Calculated properties

We ran r2SCAN+rVV10 on the band of the rock of CH2 bonded to C and N (mixed with the rock of CH3 bonded to C; 2 modes per cell) at the reacting site after the step O-H* + O-Hf(NEtMe)3* → (O)2Hf(NEtMe)2* + HNEtMe (earlier: Hf(NEtMe)4 binds at O-H and loses NEtMe as HNEtMe) on amorphous SiO2 with 4.1 OH/nm² (1.5 nm² supercell) (remark: not checked against measurements; one small patch, and a learned potential made the glass; the product may have lower forms) and found that its infrared intensity (per cell, field normal to the surface) is 2.4 km/mol. When the band of the antisymmetric C-H stretch of CH3 bonded to N (the higher in wavenumber of 2 such; one mode per cell) at the reacting site after the step Si-H* + Hf(NEtMe)4 → Si-Hf(NEtMe)3* + HNEtMe on H–Si(100)(2×1) with one Si–H bond per dimer atom (1.2 nm² supercell) is calculated with DFT (PBEsol) (remark: not checked against measurements; the product may have lower forms), the infrared intensity (per cell, field normal to the surface) is 0.3 km/mol.